First-principles data

At the DFT-LDA level, a neutral vacant Bi site (Va(Bi)) in Au1 Bi2 Sb1 in R-3m (28-atom supercell) shows a density of states within about 0.4 eV of the Fermi level of 0.499 states/eV per atom. According to MGGAC, a neutral Sb antisite on the Zr site (Sb(Zr)) (14-fold site) in Ir1 Sb2 Zr6 in P31m (27-atom supercell) has a density of states within about 0.4 eV of the Fermi level of 0.655 states/eV per atom. At the r2SCAN meta-GGA level, B2 C1 Ce1 Co2 in I4/mmm (remark: doubtful) shows a density of states within about 0.4 eV of the Fermi level of 0.681 states/eV per atom. According to DFT (PBEsol), a Cd dopant on an In site (Cd(In)) in Ag7 In1 in Fm-3m (on 1 of 4 sublattice sites) has a density of states within about 0.4 eV of the Fermi level of 0.255 states/eV per atom. According to HSEsol+SOC, a neutral vacant vanadium site (Va(V)) in Hf1 V4 Zr1 in F-43m (24-atom supercell) has a density of states within about 0.4 eV of the Fermi level of 1.304 states/eV per atom. According to r²SCAN+rVV10, Zr4Nb4Ni in I4/mmm has a density of states within about 0.4 eV of the Fermi level of 1.221 states/eV per atom. According to HSE06 hybrid DFT, Fe substituting for In (6-fold site) in Pt2In3 in P-3m1 (11.1% Fe) has a density of states within about 0.4 eV of the Fermi level of 0.251 states/eV per atom, a spin polarisation near the Fermi level of -17.08 %, a net spin moment of the cell of 3.658 μB and a largest spin moment on one atom of 3.571 μB. At the DFT-LDA level, Sn substituting for Mo in A15 Mo3Ge in Pm-3n (1 in 24) shows a density of states within about 0.4 eV of the Fermi level of 0.554 states/eV per atom. According to HISS, Ba substituting for Sr in SrPd2Al in R-3m (1 in 8) has a density of states within about 0.4 eV of the Fermi level of 0.366 states/eV per atom. According to DFT (PBEsol), Ag6 Bi1 Mg1 in P-6m2 has a density of states within about 0.4 eV of the Fermi level of 0.315 states/eV per atom. At the vdW-DF-cx level, a neutral S interstitial in NiNb2S6 in C2/m (27-atom cell) shows a density of states within about 0.4 eV of the Fermi level of 0.232 states/eV per atom. At the MS0 level, Bi1 Ga1 In6 in P4/mmm shows a density of states within about 0.4 eV of the Fermi level of 0.446 states/eV per atom. According to SOGGA, W substituting for Mo in TaVMoRu in P4mm (1 in 8) has a density of states within about 0.4 eV of the Fermi level of 0.627 states/eV per atom. According to DFT-LDA, In3 Ni2 Sn1 in Pn-3m (remark: doubtful) has a density of states within about 0.4 eV of the Fermi level of 0.487 states/eV per atom. According to HSE06 hybrid DFT, a neutral Mg vacancy in Mg2Ir2Ga in P4/mbm (40-atom cell) has a density of states within about 0.4 eV of the Fermi level of 0.126 states/eV per atom. According to optB88-vdW, Bi2 Pd1 in Fm-3m has a density of states within about 0.4 eV of the Fermi level of 0.431 states/eV per atom.